DFT results

HSE06 hybrid DFT run on EuMgZnN₂ (europium magnesium zinc nitride) (space group P3m1) finished: theoretical band gap = 0.52 eV
HSE06 hybrid DFT run on K₃GaH₆ (potassium gallium hydride) (space group Cmc2₁) finished: theoretical band gap = 4.44 eV